[r2SCAN+rVV10] luzonite-type In0.25Ga0.75P: formation enthalpy = -0.45 eV per atom
[DFT-r2SCAN] CaCu2In (Pmma): formation enthalpy = -0.28 eV per atom
[DFT-r2SCAN] tetragonal Th3Si2 (P4/mbm): formation enthalpy = -0.68 eV per atom; vs observed: formation enthalpy = -279.6 kJ/mol (298 K)
[r2SCAN+rVV10] Cs4MgBr6 (R-3c): formation enthalpy = -1.97 eV per atom
[r2SCAN+rVV10] tetragonal Zr5SiSb2 (I4/mcm): formation enthalpy = -0.89 eV per atom
[r2SCAN+D4] rhombohedral Y4Ir2Cl (R-3m): formation enthalpy = -1.00 eV per atom
[DFT-r2SCAN] hexagonal WRu3 (P63/mmc): formation enthalpy = -0.05 eV per atom
[DFT-r2SCAN] cubic Al32F (P-43m), spin polarization neglected: formation enthalpy = -0.07 eV per atom
[DFT-r2SCAN] NiAs-type niobium monosulfide: formation enthalpy = -1.07 eV per atom
[r2SCANh] rhombohedral YBi7Ge6O24 (R3): formation enthalpy = -1.75 eV per atom
[DFT-r2SCAN] cubic Hf2CoPd (Fm-3m): formation enthalpy = -0.44 eV per atom
[DFT-r2SCAN] Hf2AlN MAX phase, spin polarization neglected: formation enthalpy = -1.17 eV per atom